DFT results

VSn2, (0001)-oriented film, about 7 Å thick, with Ge for the outermost Sn
functional: DFT-HSE06
remark: doubtful: the run may have ended in a false, metastable or unconverged electronic or spin state
work function: 4.70 eV

MnAu3 (I4/mmm), (100) surface, 8.0 Å film
functional: DFT (LDA)
work function: 4.84 eV

Y8Ti, (100) film, about 10 Å thick ({110} on the underlying cubic axes), with Sc for the outermost Y
functional: DFT-r2SCAN
work function: 3.33 eV

V8Ni (I4/mmm), (100) surface, 4.3 Å film
functional: DFT-HSE06
remark: doubtful: the cells may be in different spin or electronic states, so their differences needn't come from the stated change
work function: 3.74 eV

SnGeTe3, Al_Ge defect in a sheet, 1 in 6
functional: DFT-HSE06
work function: 5.04 eV

MgGa2GeN4 (I-42m), (100) surface, 4.6 Å film
functional: r2SCAN+SOC
work function: 5.84 eV

tetragonal Mg2ScCu(100) (I4/mmm, No. 139), 11.1 Å film
functional: vdW-DF3-opt2
work function: 3.66 eV

orthorhombic AuAg3(001) (Cmcm, No. 63), 4.7 Å film
functional: DFT-PBEsol
work function: 4.92 eV

Mg5Cu, (10-10)-oriented film, about 9 Å thick ({11-20} on the underlying hexagonal axes), with In for the outermost Mg
functional: TM
work function: 4.05 eV

orthorhombic Ti5In6(001) (Immm, No. 71), 19.8 Å film
functional: DFT-PBEsol
work function: 3.97 eV

tetragonal BaZn2InSn(100) (P4/nmm, No. 129), 7.0 Å film
functional: DFT-HSE06
work function: 3.45 eV

CoNiCu2 (P-6m2), (11-20) surface, 3.7 Å film
functional: HISS
remark: doubtful: the k-mesh, or the interpolation on it, may be too coarse
work function: 4.30 eV

rhombohedral Nb2CSe2 (R-3m, No. 166), ultrathin sheet, 3 layers
functional: HSE06+D3(BJ)
remark: doubtful: the differences between the cells may be largely numerical noise or rounding
work function: 5.14 eV

tetragonal MgLa3Al2(110) (P4/mmm, No. 123), 10.6 Å film
functional: r2SCAN+SOC
work function: 2.84 eV

trigonal WTi2O6(10-10) (P-31m, No. 162), 12.9 Å film
functional: DFT-r2SCAN
work function: 3.13 eV

cubic GdHg(110) (Pm-3m, No. 221), 10.4 Å film
functional: DFT-PBEsol
work function: 3.43 eV